According to PET-MAD, in a cluster expansion on structures that the potential relaxed and DFT didn't, tetragonal Al2 Ca1 Zn2 in I4/mmm (pair: Al Zn) (remark: or higher) has a temperature of full disorder by a learned potential's cluster expansion of 4000 K.
According to PET-MAD, in a cluster expansion on structures that the potential relaxed and DFT didn't, orthorhombic Ba2 Bi1 Sb2 in Immm (pair: Bi Sb) (remark: or higher) has a temperature of full disorder by a learned potential's cluster expansion of 4000 K.
At the PET-MAD, in a cluster expansion on structures that the potential relaxed and DFT didn't level, A15 Nb3Pt (pair: Nb Pt) (remark: or higher) shows a temperature of full disorder by a learned potential's cluster expansion of 4000 K.
According to PET-MAD, in a cluster expansion on structures that the potential relaxed and DFT didn't, tetragonal Cu2 Sc1 Si2 in I4/mmm (pair: Cu Si) (remark: or higher) has a temperature of full disorder by a learned potential's cluster expansion of 4000 K.